Simulation summary

We ran derived from AMSET without the carriers' screening of phonons (r2SCAN's bands fitted to HSE06's, with spin-orbit coupling), and from the phonons' Boltzmann equation (r2SCAN+rVV10) on BaCuSiTe3 (#7) and found that its peak figure of merit with electrons at 600 K for the lattice scaled from 300 K is 0.76.